Within ωB97M-V//ωB97X-D3(BJ), gaseous ICl3 (name: iodine trichloride) is found to have a contribution of chlorine 3p atomic orbitals to the molecular orbital that loses an electron on vertical ionization of 57 %, a contribution of iodine 5p atomic orbitals to the molecular orbital that loses an electron on vertical ionization of 42 % and a root-mean-square (RMS) radius of the orbital from which the electron is removed in vertical ionization of 2.2 Å.